{"compound": "ZrRhCu2(112) slab", "space_group": "I4/mmm", "method": "r²SCAN", "adsorption energy of H by r2SCAN [eV]": -0.76}
{"compound": "Sr5Ta4O15", "space_group": "P-3m1", "system": "(0001) surface", "method": "r²SCAN", "surface energy [J/m²]": 0.9}
{"compound": "Ta3Zn3C(111) slab", "space_group": "Fd-3m", "method": "r²SCAN", "adsorption energy of H by r2SCAN [eV]": -1.34}
{"compound": "mercury pyroantimonate pyrochlore", "method": "PBEsol", "energy of formation [eV per atom]": -1.1}